DFT results

LaAu3O6 [C2/c]
functional: r2SCAN
ρ: 9.31 g/cm³
energy above the convex hull of competing phases: 64 meV atom⁻¹
cohesive energy per atom: 4.22 eV atom⁻¹

Sb2O3 [Pccn]
functional: r²SCAN+rVV10
ρ: 5.92 g/cm³
energy above the convex hull of competing phases: -39 meV atom⁻¹
cohesive energy per atom: 4.24 eV atom⁻¹
experimental value: density = 5.67 g/cm³ (orthorhombic (valentinite), 298 K); Sb2O3 (phase not stated): cohesive energy = 4.14 eV per atom (heats of formation)

BeMgNaScSe5Zn [R3m, No. 160]
functional: r2SCAN
ρ: 4.14 g/cm³
energy above the convex hull of competing phases: 59 meV atom⁻¹
cohesive energy per atom: 3.80 eV atom⁻¹

As8S8Si7Ti [P1, No. 1]
functional: rev-vdW-DF2
ρ: 3.29 g/cm³
energy above the convex hull of competing phases: 119 meV atom⁻¹

Ga3Si10Th8Zn5 [Amm2, No. 38]
functional: r2SCAN
ρ: 8.32 g/cm³
energy above the convex hull of competing phases: 37 meV atom⁻¹
electronic DOS g(EF): 0.50 per eV per atom

AsP [Pnma]
functional: vdW-DF3-opt2
ρ: 4.01 g/cm³
energy above the convex hull of competing phases: 72 meV atom⁻¹
electronic DOS g(EF): 0.16 per eV per atom

Ba2NbNiO6 [R-3m, No. 166]
functional: r²SCAN+U
ρ: 6.56 g/cm³
energy above the convex hull of competing phases: 63 meV atom⁻¹
electronic DOS g(EF): 0.26 per eV per atom

Be4Mg3Te7 [P2_1, No. 4]
functional: r²SCAN+rVV10
ρ: 4.45 g/cm³
energy above the convex hull of competing phases: 38 meV atom⁻¹
cohesive energy per atom: 3.42 eV atom⁻¹